Calculated properties

At the r²SCAN level, rhombohedral Zr5C4N in R-3m shows an electrons per atom (filled shells, Zr 4d) of 2.7, a band centre from the Fermi level (filled shells, Zr 4d) of -3.69 eV, an electrons per atom (filled shells, C 2p) of 3.3, a band centre from the Fermi level (filled shells, C 2p) of -3.01 eV, an electrons per atom (filled shells, N 2p) of 4.2 and a band centre from the Fermi level (filled shells, N 2p) of -4.59 eV.
At the r²SCAN+rVV10 level, tetragonal Cs2Hg2GeI4 in I4/mmm shows an electrons per atom (filled shells, Cs 5p) of 6.0, a band centre from the valence band top (filled shells, Cs 5p) of -8.31 eV, an electrons per atom (filled shells, Hg 5d) of 10, a band centre from the valence band top (filled shells, Hg 5d) of -6.14 eV, an electrons per atom (filled shells, Ge 4s) of 1.9 and a band centre from the valence band top (filled shells, Ge 4s) of -7.25 eV.
At the r²SCAN level, BaV2SiO8 in C2/m shows an electrons per atom (filled shells, O 2p) of 4.9 and a band centre from the valence band top (filled shells, O 2p) of -2.42 eV.
At the r²SCAN level, orthorhombic strontium palladium silicide Sr2Pd5Si4 in Cmce shows an electrons per atom (filled shells, Pd 4d) of 9.3, a band centre from the Fermi level (filled shells, Pd 4d) of -3.95 eV, an electrons per atom (filled shells, Si 3p) of 3.0 and a band centre from the Fermi level (filled shells, Si 3p) of -3.62 eV.
At the r²SCAN level, orthorhombic Cu-Al compound Cu3Al in Immm shows an electrons per atom (filled shells, Cu 3d) of 9.7, a band centre from the Fermi level (filled shells, Cu 3d) of -3.49 eV, an electrons per atom (filled shells, Al 3p) of 2.8 and a band centre from the Fermi level (filled shells, Al 3p) of -4.08 eV.
According to r²SCAN, monoclinic thallium cobalt niobium sulfide TlCoNbS3 in P2_1/m has an electrons per atom (filled shells, S 3p) of 4.6 and a band centre from the valence band top (filled shells, S 3p) of -4.12 eV.
According to r²SCAN, Y2Rh2ZnAl in Ibam has an electrons per atom (filled shells, Al 3p) of 2.2 and a band centre from the Fermi level (filled shells, Al 3p) of -3.67 eV.
According to r²SCAN, orthorhombic dysprosium ruthenium boride Dy2RuB6 in Pbam has an electrons per atom (filled shells, Dy 5d) of 2.0, a band centre from the Fermi level (filled shells, Dy 5d) of -4.10 eV, an electrons per atom (filled shells, Ru 4d) of 7.0, a band centre from the Fermi level (filled shells, Ru 4d) of -3.37 eV, an electrons per atom (filled shells, B 2p) of 2.4 and a band centre from the Fermi level (filled shells, B 2p) of -4.36 eV.
According to r²SCAN, monoclinic Ni-Ru-Ir compound Ni2RuIr in Cm has an electrons per atom (filled shells, Ni 3d) of 8.8, a band centre from the Fermi level (filled shells, Ni 3d) of -2.01 eV, an electrons per atom (filled shells, Ru 4d) of 7.3, a band centre from the Fermi level (filled shells, Ru 4d) of -3.32 eV, an electrons per atom (filled shells, Ir 5d) of 7.9 and a band centre from the Fermi level (filled shells, Ir 5d) of -3.97 eV.
According to r²SCAN, trigonal Ac3PaP2N8 in P-3m1 has an electrons per atom (filled shells, Ac 6d) of 1.2, a band centre from the valence band top (filled shells, Ac 6d) of -2.77 eV, an electrons per atom (filled shells, Ac 5f) of 0.4, a band centre from the valence band top (filled shells, Ac 5f) of -2.24 eV, an electrons per atom (filled shells, Pa 6d) of 1.9 and a band centre from the valence band top (filled shells, Pa 6d) of -4.21 eV.
At the r²SCAN level, monoclinic Y-Cu-Al compound Y2Cu3Al9 in C2/c shows an electrons per atom (filled shells, Y 4d) of 2.6, a band centre from the Fermi level (filled shells, Y 4d) of -2.53 eV, an electrons per atom (filled shells, Cu 3d) of 9.7, a band centre from the Fermi level (filled shells, Cu 3d) of -4.46 eV, an electrons per atom (filled shells, Al 3p) of 2.2 and a band centre from the Fermi level (filled shells, Al 3p) of -4.12 eV.
According to r²SCAN, tetragonal KNa4CuO2Se in P4/mmm has an electrons per atom (filled shells, Se 4p) of 5.3 and a band centre from the valence band top (filled shells, Se 4p) of -1.23 eV.
At the r²SCAN level, monoclinic Ti-Ta-W compound TiTa6W2 in C2/m shows an electrons per atom (filled shells, Ti 3d) of 2.8, a band centre from the Fermi level (filled shells, Ti 3d) of -1.30 eV, an electrons per atom (filled shells, Ta 5d) of 4.0, a band centre from the Fermi level (filled shells, Ta 5d) of -1.90 eV, an electrons per atom (filled shells, W 5d) of 5.1 and a band centre from the Fermi level (filled shells, W 5d) of -1.92 eV.
At the r²SCAN+rVV10 level, C25H20Cl4O8S4Si in I-4 shows an electrons per atom (filled shells, O 2p) of 4.3, a band centre from the valence band top (filled shells, O 2p) of -4.98 eV, an electrons per atom (filled shells, S 3p) of 3.7, a band centre from the valence band top (filled shells, S 3p) of -3.54 eV, an electrons per atom (filled shells, Cl 3p) of 5.0 and a band centre from the valence band top (filled shells, Cl 3p) of -3.68 eV.
At the r²SCAN level, monoclinic barium gallium nitride BaGaN in C2/m shows an electrons per atom (filled shells, Ba 5p) of 6.0, a band centre from the Fermi level (filled shells, Ba 5p) of -13.84 eV, an electrons per atom (filled shells, Ga 4s) of 1.2, a band centre from the Fermi level (filled shells, Ga 4s) of -6.31 eV, an electrons per atom (filled shells, Ga 4p) of 2.5 and a band centre from the Fermi level (filled shells, Ga 4p) of -1.94 eV.
At the r²SCAN level, orthorhombic Sr-Au-Sn compound SrAuSn2 in Cmcm shows an electrons per atom (filled shells, Au 5d) of 9.7, a band centre from the Fermi level (filled shells, Au 5d) of -5.23 eV, an electrons per atom (filled shells, Sn 5s) of 1.6, a band centre from the Fermi level (filled shells, Sn 5s) of -7.57 eV, an electrons per atom (filled shells, Sn 5p) of 3.1 and a band centre from the Fermi level (filled shells, Sn 5p) of -2.95 eV.
At the r²SCAN level, monoclinic Ca2MgSi2O7 in P2_1/c shows an electrons per atom (filled shells, Si 3p) of 0.9, a band centre from the valence band top (filled shells, Si 3p) of -3.67 eV, an electrons per atom (filled shells, O 2p) of 5.3 and a band centre from the valence band top (filled shells, O 2p) of -2.07 eV.
At the r²SCAN level, tetragonal Ni-Rh-Ga compound Ni3RhGa4 in I4/mmm shows an electrons per atom (filled shells, Ga 4p) of 2.3 and a band centre from the Fermi level (filled shells, Ga 4p) of -4.79 eV.
At the r²SCAN+rVV10 level, monoclinic RbScGeS3 in P2_1/m shows an electrons per atom (filled shells, Rb 4p) of 6.0, a band centre from the valence band top (filled shells, Rb 4p) of -11.37 eV, an electrons per atom (filled shells, Sc 3d) of 1.6, an electrons per atom (filled shells, Ge 4s) of 1.6, a band centre from the valence band top (filled shells, Ge 4s) of -7.58 eV and an electrons per atom (filled shells, Ge 4p) of 2.2.
According to r²SCAN+U, triclinic gadolinium vanadium oxide GdVO3 in P-1 has an electrons per atom (filled shells, Gd 5d) of 1.2, a band centre from the valence band top (filled shells, Gd 5d) of -4.60 eV, an electrons per atom (filled shells, Gd 4f) of 7.1, a band centre from the valence band top (filled shells, Gd 4f) of -4.17 eV, an electrons per atom (filled shells, V 3d) of 3.1 and a band centre from the valence band top (filled shells, V 3d) of -2.32 eV.
According to r²SCAN, tetragonal GdPS4 in I4_1/acd has an electrons per atom (filled shells, Gd 5d) of 1.7, an electrons per atom (filled shells, Gd 4f) of 7.1, a band centre from the valence band top (filled shells, Gd 4f) of -4.56 eV, an electrons per atom (filled shells, P 3p) of 2.8, an electrons per atom (filled shells, S 3p) of 4.6 and a band centre from the valence band top (filled shells, S 3p) of -2.22 eV.
According to r²SCAN, TlInCr2O8·2H2O in C2/m has an electrons per atom (filled shells, In 5p) of 0.7, a band centre from the valence band top (filled shells, In 5p) of -4.56 eV, an electrons per atom (filled shells, Cr 3d) of 3.9, a band centre from the valence band top (filled shells, Cr 3d) of -4.03 eV, an electrons per atom (filled shells, O 2p) of 4.7 and a band centre from the valence band top (filled shells, O 2p) of -2.78 eV.
At the r²SCAN level, tetragonal Ti-Pd-In compound TiPd5In4 in P4/mmm shows an electrons per atom (filled shells, Ti 3d) of 2.7, a band centre from the Fermi level (filled shells, Ti 3d) of -2.42 eV, an electrons per atom (filled shells, Pd 4d) of 9.3, a band centre from the Fermi level (filled shells, Pd 4d) of -3.47 eV, an electrons per atom (filled shells, In 5s) of 1.0 and a band centre from the Fermi level (filled shells, In 5s) of -6.63 eV.
According to r²SCAN+rVV10, monoclinic RbOH·3H2O in P2_1/c has an electrons per atom (filled shells, Rb 4p) of 6.0, a band centre from the valence band top (filled shells, Rb 4p) of -8.61 eV, an electrons per atom (filled shells, O 2p) of 5.1, a band centre from the valence band top (filled shells, O 2p) of -2.56 eV, an electrons per atom (filled shells, H 1s) of 0.4 and a band centre from the valence band top (filled shells, H 1s) of -5.87 eV.